Calculated properties

W2TaNbC4 in No. 47; PET-OMAD-S (machine-learned potential); E_form -0.2 eV atom⁻¹
BaCdSe2O6 in No. 148; SevenNet-0+D3(BJ) (machine-learned potential) (remark: without LO-TO splitting); highest phonon wavenumber at q = 0 (without LO–TO splitting) 770 1/cm
K3Ta2PO9 in No. 164; evGW0@PBEsol; calculated band gap 4.2 eV
LiCuGa2Se2S2 in No. 5, +1.2% biaxial strain in the (010) plane; HSE06; a 7.934 Å; b 10.61 Å; lattice parameter c 5.596 Å; crystal density 4.236 g cm⁻³; average nearest-neighbor distance ⟨d_NN⟩ 2.353 Å; shortest Ga nearest-neighbour distance 2.305 Å
Zn5S2Te3 in No. 119; MACE-MPA-0 (machine-learned potential); elastic modulus C44 29.66 GPa; isotropic Poisson ratio (VRH) 0.312; polycrystalline longitudinal elastic wave velocity v_l 3.958 km s⁻¹; speed of sound (shear waves, polycrystal) 2.070 km s⁻¹; θ_D from elastic constants 233.3 K
Hf2Ti2In in No. 71; HSE12; volume per atom 20 Å³ per atom
CdPd2Cu in No. 225; LDA; electronic DOS in a window of about ±0.2 eV centered on the Fermi energy 0.235 states/eV per atom; average Fermi velocity 8.150 10⁵ m/s
Mg2CdZn2Te5 in No. 44; PBEsol; ε(0) 10
RbMoF6 in R-3; PBEsol; minimum optical phonon frequency ω_min at the Γ point (imaginary modes negative) 36.30 1/cm
BaVN3 in Cmcm, at 4 GPa; PBEsol; electronic DOS in a window of about ±0.2 eV centered on the Fermi energy 0.236 states/eV per atom
Ir2Pt in No. 71, on the lattice of Ir2Ni; PBEsol; room-temperature resistivity 5 μΩ·cm
Ti2Co in No. 139; rev-vdW-DF2; electronic DOS in a window of about ±0.2 eV centered on the Fermi energy 0.890 states/eV per atom; average Fermi velocity 2.723 10⁵ m/s; spin polarization P close to the Fermi level 5.38 %; largest local magnetic moment (spin contribution) 0.269 μB
Sn5S2Se2Te in R3m, +2.4% biaxial strain in the (10-10) plane; PET-OMat-S (machine-learned potential); minimum optical phonon frequency ω_min at the Γ point (imaginary modes negative) 25.65 1/cm
CuGePTe in No. 160; HSEsol; electronic DOS in a window of about ±0.2 eV centered on the Fermi energy 0.203 states/eV per atom; average Fermi velocity 4.511 10⁵ m/s
AuCu4Ag in No. 216, on the lattice of AuCu4In; TM; electronic DOS in a window of about ±0.2 eV centered on the Fermi energy 0.335 states/eV per atom
InGa3As3Sb in No. 156; HSE06; incompressibility 61 GPa